HSE06 gives La on Ti's site in a stack of monoclinic HfO2(010) between TiN(001) electrodes (1.0 Å from the electrode's outer plane at interface 1, at a site bonded to 5 N + 1 O, 9.4×10¹³ per cm²) (remark: one site in one model; includes a wider rearrangement of the stack; a hybrid's energy for a metal is a doubtful reference; not checked against measurements) a defect formation energy (DFE) at the electrode's EF, w.r.t. La(dhcp) and Ti(hcp) of 0.81 eV.